1. amorphous SiO2 with 4.1 OH per nm², reaction [C2H3O2]* + HfCp2Cl2 → Cl* + [C2H3O2]Hf(C5H5)2Cl (HfCp2Cl2 = dichlorobis(cyclopentadienyl)hafnium) at a full inhibitor layer of acetic acid (bound by AcOH + OH* → C2H3O2* + H2O; 3.4 per nm²), 1.45 nm² cell: optB88-vdW//r²SCAN+rVV10 (remark: not checked against measurements; a spectator ligand has slipped on or left its metal; from a constrained structure, not a true saddle; one patch of a glass that a learned potential made; the slab has a lower form) TS energy relative to separated reactants 1.04 eV, surface reaction barrier starting from the adsorbed state 2.21 eV